First-principles data

Mn2Pt9Sb (P4/mmm) | r2SCAN | largest sphere-integrated spin magnetisation 4.13 μ_B